Calculated properties

| compound | symmetry | case | functional | remark | surface energy [J/m2] |
|---|---|---|---|---|---|
| Mg3Y3CuSi2 | P-62m | (10-10) surface, 12.4 Å film | r²SCAN | - | 1.36 |
| (001)-oriented MoSi2O6 surface | C2/c | 9.7 Å film | SCAN+rVV10 | doubtful: it includes the strain energy of another functional's geometry | 2.01 |
| (11-20)-oriented Rb2LiRhBr6 surface | P-3m1 | 14.5 Å film | MS1 | doubtful: it includes the strain energy of another functional's geometry | 0.14 |
| (001)-oriented HfGa2-type TiAl2 surface | - | 18.1 Å film | WC | doubtful: it includes the strain energy of another functional's geometry | 1.74 |